[r2SCAN+U] Sc₂MnCoO₆ (space group P31m): mass density = 4.59 g/cm³, E_compound − E_competing phases = 66 meV atom⁻¹